Calculated properties

Calculations on KRbSn₂O₃ (space group R-3m) with DFT (LDA) yield an effective mass of electrons of 0.22 m_e. Calculations on a two-dimensional structure of Hf₂TeSe₃ (space group P-3m1) (1-layer-thick film) with r2SCAN+rVV10 yield a VBM depth below vacuum of 5.31 eV. With DFT-PBEsol, we obtain for the (110) facet of MoSi2-type FeAl₂ (4.2 Å slab) (remark: doubtful) a ⟨dNN⟩ of 2.445 Å, a separation of the film's two opposite outermost atomic planes of 2.421 Å and a separation of the closest pair of atoms of 2.445 Å. With DFT-PBE, we obtain for a neutral K-site vacancy in KZnLaH₆ (space group P3m1) (54-site supercell, all Δμ = 0 relative to the elemental phases) (remark: doubtful: it includes the strain energy of another functional's geometry) a ΔEf of 1.94 eV. With RPBE, we obtain for the (001) facet of karrooite (magnesium dititanate) (5.1 Å slab) a VBM depth below vacuum of 5.89 eV. Calculations on TiMoC₂ (space group R-3m) with WC (remark: doubtful: it includes the strain energy of another functional's geometry) yield a heat of formation of -0.58 eV/atom. With HSE06@PBE, we obtain for AlN (aluminium nitride) (space group F-43m) a calculated widest band gap in the vicinity of the Fermi level of 4.610 eV and a calculated E_LUMO − E_HOMO of 4.610 eV. In experiments on it, the band gap is 5.34 eV (zincblende). With DFT-r2SCAN, we obtain for an Al dopant on a Si site (next to 4 Sn) in Si₂SnGe (space group Pmm2) (sublattice concentration 1/12) a unit-cell edge length a of 4.070 Å, a lattice constant b of 12.35 Å, a cell length c of 5.800 Å, a mean dopant–neighbour distance over the 4 closest atoms of 2.609 Å and a relative change in volume per atom of 0.705 %. Calculations on a sheet of Janus SnSSe (space group P3m1) (2 layers) with PBE+D3 (remark: doubtful) yield a VBM depth below vacuum of 5.87 eV. With DFT-PBEsol, we obtain for a neutral W-on-Te antisite in a sheet of WSeTe (under +1.2% of biaxial strain in its plane, 36-atom cell) a thickness between the outermost atoms of 3.667 Å, a mean radial displacement of the defect's first coordination shell (positive outward) of 0.002 Å and a largest displacement magnitude among host-lattice atoms of 0.176 Å. Calculations on the (010) facet of In₂AlP₃ (space group Cc) (10.5 Å slab) with HSE06@PBE yield a VBM depth below vacuum of 5.73 eV. Calculations on the (010) facet of MgGeAs₂ (magnesium germanium diarsenide) (space group Pna2₁) (12.6 Å slab) with DFT-PBEsol yield a calculated Eg^dir of 1.306 eV. Calculations on the (010) facet of IrPtSi₂ (space group P2₁/m) (7.1 Å slab) with DFT-PBEsol yield a specific surface energy of 2.18 J/m^2. With DFT-PBE, we obtain for the (100) facet of Ti₄O₅ (space group I4/m) (13.3 Å slab) a mean density of states in a window of roughly ±0.2 eV centred on EF of 0.452 states/eV per atom. Calculations on Pt₂NiCu₉ (space group P4/mmm) with MACE-MPA-0 (machine-learned potential) yield a heat of formation of -0.09 eV/atom. Calculations on Li3N-type trisodium nitride with PBE+D3 yield a mean density of states in a window of roughly ±0.4 eV centred on EF of 0.122 states/eV per atom. With DFT-r2SCAN, we obtain for an Al dopant on a Cd site in chalcopyrite cadmium silicon diarsenide (sublattice concentration 1/8) a unit-cell edge length a of 5.915 Å, a cell length c of 10.88 Å, a mean dopant–neighbour distance over the 4 closest atoms of 2.501 Å and a relative change in volume per atom of -0.796 %. With r2SCAN+D3(BJ), we obtain for InGa5Se4S2 (space group Cm) a calculated E_gap of 1.35 eV. Calculations on a neutral Ga vacancy (3-fold site) in Ga2CS (space group R3m) (28-atom cell) with PBEsol+D3(BJ) (remark: doubtful: the moment doesn't fit the electron count, so bands are partly filled on this k-mesh) yield a total magnetization of the cell of 1.399 Bohr magnetons and a highest spin moment of any atom of 0.206 Bohr magnetons. Calculations on Zr2SiGe3 (space group Cm) with DFT-PBEsol yield an average distance from Ge to its 6 nearest neighbors of 2.698 Å and an average distance from Si to its 6 nearest neighbors of 2.691 Å. Calculations on the (110) surface of TiSnS4 (space group Imma) (5.0 Å film) with DFT-PBEsol yield a calculated E_gap of 0.73 eV. With revPBE, we obtain for the (10-10) facet of PdAu (space group R-3m) (5.7 Å slab) (remark: doubtful: it includes the strain energy of another functional's geometry) a specific surface energy of 1.16 J/m^2. With PET-MAD-S 1.6 (machine-learned potential), we obtain for NaAgSc2Se4 (space group P4/mmm) an elastic stiffness constant C44 of 38.59 GPa, an ω_max(Γ) of the simulation cell of 288.6 cm⁻¹, a Hill-averaged Poisson ratio of 0.267, a vL (polycrystal) of 5.222 km/s, a transverse wave speed cT in a polycrystalline solid of 2.943 km/s and a θD from elastic constants of 350.4 K. Calculations on a two-dimensional structure of WMoO₆ (space group Pmn2₁) (thickness of 3 layers) with r2SCAN0 (remark: doubtful) yield an electron affinity (EA) of 6.49 eV. Calculations on RbKBi₄ (space group I-4m2) with PET-MAD-S 1.6 (machine-learned potential) (remark: doubtful) yield an energy of mixing ΔE_mix (reference states: KBi₂ and RbBi₂, both in space group Fd-3m) of 1.789 meV per atom. With DFT-PBE, we obtain for the (100) facet of HfSnO₄ (space group Cmmm) (13.6 Å slab) an electron affinity (EA) of 5.99 eV. Calculations on the (110) facet of MnCoPd₂ (space group Pmmm) (6.7 Å slab) with DFT-PBE yield a specific surface energy of 1.45 J/m^2. With RPBE, we obtain for the (110) facet of rutile (titanium(IV) oxide) (9.9 Å slab) a specific surface energy of 0.60 J/m^2. In the lab, TiO2 (rutile, P42/mnm) shows a mean surface energy of 2.2 J/m² (anhydrous surface). Calculations on a N dopant on an O site in rokühnite (H₄FeO₂Cl₂) (x_N = 12.5%) with DFT-PBE yield a calculated widest band gap in the vicinity of the Fermi level of 0.299 eV and a calculated E_LUMO − E_HOMO of 0.023 eV. With PBE+D3(BJ), we obtain for Sb₄Se₃Te₃ (space group C2/m) a unit-cell edge length a of 19.51 Å, a lattice constant b of 4.150 Å, a cell length c of 7.191 Å and a conventional unit cell angle β of 96.68 °. Calculations on the (11-20) surface of Mg2SSe (space group P3m1) (8.3 Å film) with DFT-PBE yield an electron affinity (EA) of 3.30 eV. Calculations on the (110) facet of bcc molybdenum (17.9 Å slab) with DFT-r2SCAN (remark: doubtful: it includes the strain energy of another functional's geometry) yield a specific surface energy of 3.06 J/m^2. As measured, Mo (Im-3m) has a mean surface energy of 1.96 J/m² (at melting point).